DFT results

Si [Fd-3m, No. 227], ordered alloy with Sn substituting for 1 of 32 Si atoms, charge-neutral Si31Sn cell with I-43m symmetry, sheared on the (111) plane in the [11-2] direction, remaining stresses relaxed to zero by r²SCAN => τ_true(γ = 21%) 7.75 GPa, τ_true(γ = 24.5%) 8.16 GPa, τ_true(γ = 28%) 8.55 GPa, τ_true(γ = 31.5%) 8.70 GPa, τ_true(γ = 35%) 8.53 GPa, τ_true(γ = 38.5%) 8.58 GPa